Crystal, Space group, System, Method, Remark, Result
PtHfSi, "F-43m, #216", +2% uniaxial strain along [001], PET-MAD-S 1.6 (machine-learned potential), -, total energy per atom referenced to zero strain 3.230 meV/atom; tension-positive uniaxial stress 2.788 GPa
scheelite-type MoSrO4, "I4_1/a, #88", +1.5% biaxial strain in the (100) plane, PET-MAD-S 1.6 (machine-learned potential), -, total energy per atom referenced to zero strain 2.045 meV/atom; mean biaxial stress (tension positive) 1.506 GPa
Na2PtSe2, Cmc21, +1.2% uniaxial strain along [010], GGA-PBEsol, -, total energy per atom referenced to zero strain 0.332 meV/atom; tension-positive uniaxial stress 0.396 GPa
CuAu-ordered InGaP2, P-4m2, -1% uniaxial strain along [001], rVV10, -, total energy per atom referenced to zero strain 0.526 meV/atom; tension-positive uniaxial stress -0.679 GPa
GaInSeTe, "P3m1, #156", -1% biaxial strain in the (0001) plane, r2SCAN+D4+SOC, -, total energy per atom referenced to zero strain 1.638 meV/atom; mean biaxial stress (tension positive) -0.885 GPa
Al2CO, "P-4m2, #115", -2% biaxial strain in the (001) plane, PET-OMAD-S (machine-learned potential), -, total energy per atom referenced to zero strain 4.194 meV/atom; mean biaxial stress (tension positive) -3.246 GPa
SnCa3Sr3S8, "R-3m, #166", +3% uniaxial strain along [11-20], r2SCAN+D3(BJ)-ATM, -, total energy per atom referenced to zero strain 5.196 meV/atom; tension-positive uniaxial stress 2.125 GPa
Se2S, "C2, #5", "+2.4% biaxial strain in the (010) plane, other dimensions held", r2SCAN+D3(BJ), -, total energy per atom referenced to zero strain 6.485 meV/atom; mean biaxial stress (tension positive) 1.673 GPa
AlYO3, "R-3c, #167", +1.2% biaxial strain in the (0001) plane, GGA-PBEsol, -, total energy per atom referenced to zero strain 4.158 meV/atom; mean biaxial stress (tension positive) 5.760 GPa
Sb2Se2Te, "R-3m, #166", -1% uniaxial strain along [11-20], PET-OMat-S+D3(BJ) (machine-learned potential), -, total energy per atom referenced to zero strain 0.402 meV/atom; tension-positive uniaxial stress -0.464 GPa
Bi2Ti4O11, C2/m, +0.5% uniaxial strain along [010], r²SCAN, -, total energy per atom referenced to zero strain 0.233 meV/atom; tension-positive uniaxial stress 1.235 GPa
CaRu2GeAs, I4mm, -0.5% biaxial strain in the (100) plane, PET-OMat-S (machine-learned potential), -, total energy per atom referenced to zero strain 0.561 meV/atom; mean biaxial stress (tension positive) -0.989 GPa
L21 AlCo2Ta, -, "-2.25% uniaxial strain along [110], other dimensions held", SevenNet-0 (machine-learned potential), -, total energy per atom referenced to zero strain 4.706 meV/atom; tension-positive uniaxial stress -5.418 GPa
white tin (Sn), -, +1.5% uniaxial strain along [100], GFN1-xTB (tight binding), doubtful, total energy per atom referenced to zero strain -129.7 meV/atom; tension-positive uniaxial stress -9.651 GPa
Ge5Si3, "Cm, #8", "+2% biaxial strain in the (010) plane, other dimensions held", Tersoff (force field), -, total energy per atom referenced to zero strain 10.77 meV/atom; mean biaxial stress (tension positive) 3.812 GPa
HfO2, "Pmn2_1, #31", +1.12% shear strain between [100] and [010], PET-OMat-S+D3(BJ) (machine-learned potential), -, total energy per atom referenced to zero strain 0.381 meV/atom; stress in shear 0.991 GPa
Pt4Ti3, "I4/mmm, #139", "+1.6% uniaxial strain along [100], other dimensions held", MEAM (force field), -, total energy per atom referenced to zero strain 2.720 meV/atom; tension-positive uniaxial stress 3.407 GPa
Hf2GeN4, I-42d, -1.2% uniaxial strain along [001], PET-OMAD-S+D3(BJ) (machine-learned potential), -, total energy per atom referenced to zero strain 1.520 meV/atom; tension-positive uniaxial stress -3.333 GPa
RuSe2, "C2/m, #12", +3.6% shear strain between [001] and [010], r2SCAN+D3(BJ), -, total energy per atom referenced to zero strain 5.821 meV/atom; stress in shear 2.558 GPa
La3CdO, "Pm-3m, #221", +2% uniaxial strain along [110], optB88-vdW, -, total energy per atom referenced to zero strain 2.675 meV/atom; tension-positive uniaxial stress 1.681 GPa
K2NiF4-type Ca2SiO4, I4/mmm, "+2.4% uniaxial strain along [110], other dimensions held", r²SCAN, -, total energy per atom referenced to zero strain 6.232 meV/atom; tension-positive uniaxial stress 7.607 GPa
cooperite (PtS), -, -3% biaxial strain in the (100) plane, GGA-PBEsol, -, total energy per atom referenced to zero strain 34.98 meV/atom; mean biaxial stress (tension positive) -10.33 GPa
V2Mg3O8, "Cmce, #64", -1% biaxial strain in the (001) plane, PET-MAD-S 1.6+D3(BJ) (machine-learned potential), -, total energy per atom referenced to zero strain 1.628 meV/atom; mean biaxial stress (tension positive) -2.414 GPa
IrLiRb2Br6, "P-3m1, #164", -2.4% biaxial strain in the (11-20) plane, r²SCAN, -, total energy per atom referenced to zero strain 3.247 meV/atom; mean biaxial stress (tension positive) -0.746 GPa